## Ge₃Te₂Se [Pmmn]
r2SCAN+rVV10 results
density ρ: 6.06 g/cm³

## YbAuCd [Pnma]
r2SCAN meta-GGA results
elastic constant C11: 92.6 GPa
elastic constant C12: 62.9 GPa
elastic constant C13: 43.5 GPa
elastic constant C22: 90.6 GPa
elastic constant C23: 62.2 GPa
elastic constant C33: 117 GPa

## MgMn₅Cr(PO₄)₆ [P1]
r2SCAN+U shifted to the HSE06 gap results
n(589 nm) at 41° from the b axis: 1.80
refractive index n for 589 nm light polarised at 5° to the c axis: 1.87
RI at 589 nm (vibration direction 36° from a): 1.95

## HfFe₄In [F4̄3m]
r2SCAN + spin-orbit coupling results
orbital moment of Hf for a-axis magnetisation: -0.044 μ_B
orbital moment of Fe for a-axis magnetisation: 0.054 μ_B

## Zn(HSeO₃)₂·4H₂O [C2/c]
r2SCAN+rVV10 results
electron effective mass for density of states calculations: 6.6 m0
effective DOS N_c (T = 300 K): 4.3e+20 cm^-3
energy separation to the next conduction band: 0.02 eV
effective mass of a hole (m*_h): 6.8 m0
DOS effective mass m*_DOS (holes): 8.8 m0
effective density of states in the valence band at 300 K: 6.5e+20 cm^-3

## Rb6HgO2 [P-31m]
r2SCAN+rVV10 results
calculated band gap in the presence of spin-orbit coupling: 0.00 eV

## MgZnAl₃ [P2₁/m]
r2SCAN meta-GGA results
elastic constant C46: 0.4 GPa

## Y2Rh3ZnGa4 [P-4m2]
r2SCAN meta-GGA results
ρλ figure of merit along the worst transport axis: 31.4 ×10⁻¹⁶ Ω m²

## CsTlUCl₆ [P3̄1c]
r2SCAN+U shifted to the HSE06 gap results
ordinary refractive index at 589 nm: 1.76
refractive index along the c axis at 589 nm: 1.71

## TaCo₃Ga₂ [P4/mmm]
r2SCAN meta-GGA results
volume per atom: 12.7 Å^3/atom

## Ba₃Si₄As₆ [P2₁/m]
r2SCAN+rVV10 results
nearest-neighbour Si–As distance: 2.35 Å
nearest-neighbour Ba–As distance: 3.22 Å

## BaPd₂Ga₂ [P2₁/c]
r2SCAN meta-GGA results
Ga 4p orbital occupancy per atom: 2.3
normalized first moment of the occupied Ga 4p projected density of states about E_F: -2.53 eV

## Na2GeSe3 [P21/c]
r2SCAN+rVV10 results
dE_g/dP: 51.2 meV/GPa
calculated bandgap volume deformation potential α_V: -1.00 eV
calculated rate of change of the minimum vertical gap with the natural logarithm of volume: -1.00 eV
bulk modulus of elasticity: 19.5 GPa

## Ca4IrGe [C2/c]
r2SCAN meta-GGA results
fractional change in magnetic moment per fractional change in volume: -3.18
bulk modulus of elasticity: 35.4 GPa

## MnNiCuZn [F4̄3m]
r2SCAN meta-GGA results
interband imaginary permittivity ε″ at 0.5 eV: 39
interband imaginary permittivity ε″ at 0.75 eV: 22
interband imaginary permittivity ε″ at 1 eV: 8.1
interband imaginary permittivity ε″ at 1.25 eV: 12
interband imaginary permittivity ε″ at 1.5 eV: 9.9
interband imaginary permittivity ε″ at 2 eV: 10

## Zn₉GaAl₂ [P4/mmm]
r2SCAN meta-GGA results
DOS at the Fermi level: 0.29 per eV per atom

## La3NiGa3Ge2 [P-62m]
r2SCAN meta-GGA results
B_0: 72 GPa

## K7PbBi2B15O30 [R32]
r2SCAN meta-GGA results
m* of holes parallel to the (001) plane: 1.5 m0
hole effective mass along the c axis: 1.6 m0

## Y₃SbS₆ [Cmc2₁]
HSE06 hybrid DFT results
calculated E_g (direct): 1.82 eV
calculated band gap in the presence of spin-orbit coupling: 1.62 eV
calculated SOC-corrected minimum direct gap: 1.80 eV

## Li₃PdNp₂S₆ [C2/m]
r2SCAN meta-GGA results
enthalpy of formation: -1.50 eV per atom

## Li₆Zr₆HCl₁₈ [P1]
r2SCAN meta-GGA results
depth of the opposite-spin VBM below the overall VBM: 0.05 eV
opposite-spin conduction band edge above the CBM: 0.62 eV

## Hf₄RuRh₃ [I4/mmm]
r2SCAN meta-GGA results
interband imaginary permittivity ε″ at 0.5 eV: 82
interband imaginary permittivity ε″ at 0.75 eV: 34
interband imaginary permittivity ε″ at 1 eV: 17
interband imaginary permittivity ε″ at 1.25 eV: 13
interband imaginary permittivity ε″ at 1.5 eV: 13
interband imaginary permittivity ε″ at 2 eV: 11

## HfTaCu [P4/nmm]
r2SCAN meta-GGA results
minimum Cu–Cu interatomic distance: 2.67 Å
nearest-neighbour Hf–Cu distance: 2.73 Å
minimum Ta–Ta interatomic distance: 2.80 Å

## TiFe₆Ge [P4/mmm]
r2SCAN meta-GGA results
minimum Fe–Fe interatomic distance: 2.52 Å
nearest-neighbour Fe–Ge distance: 2.52 Å
nearest-neighbour Ti–Fe distance: 2.53 Å